Crystal & Case & Theory & H-C distance at the transition state (a bond that the reaction forms) [Å] & Al-O distance at the transition state (a bond that the reaction forms) [Å] & O-H distance at the transition state (a bond that the reaction breaks) [Å] & Al-C distance at the transition state (a bond that the reaction breaks) [Å] & Lower bound on the transition state's imaginary frequency [cm-1] \\
\hline
α-cristobalite SiO$_{2}$(101) with 2.4 –OSiMe3 and 2.4 OH per square nanometre & reaction O-H* + AlMe3 → O-AlMe2* + CH4 (first ligand exchange), simulation cell of area 1.63 nm² & r²SCAN+rVV10 & 1.54 & 1.91 & 1.14 & 2.09 & 1025 \\